Calculated properties

formula; case; theory; remark; shortest adsorbate-to-substrate O–Si bond distance [Å]
extra O atom on NiSi(111) (Ni/Si termination) at a pre-existing O coverage of 13.0 nm⁻²; slab cell with a surface area of 1.16 nm²; rev-vdW-DF2; "the surface itself rearranges; the layer rearranges into a lower form than its reference; the layer has a lower arrangement that the search missed; may include a further rebuilding of the surface"; 1.73